- WCo2Zn (Fm-3m, no. 225): DFT-r2SCAN formation energy 0.0 eV/atom